{"compound": "Be2 Se1 Te1", "space_group": "I4̄2d", "method": "HISS", "calculated band gap [eV]": 3.21}
{"compound": "Cr1 Rh2 Sn1", "space_group": "I4/mmm", "method": "r²SCAN", "density of states within about 0.4 eV of the Fermi level [states/eV per atom]": 0.508, "largest spin moment on one atom [μB]": 3.222}
{"compound": "F2 Hf1 Te1", "space_group": "R3m", "method": "TPSS", "remark": "doubtful", "mean electron mass [electron masses]": 1.75}
{"compound": "Sr2Ir2GaSi", "space_group": "P4mm", "method": "vdW-DF3-opt1", "density of states within about 0.2 eV of the Fermi level [states/eV per atom]": 0.489}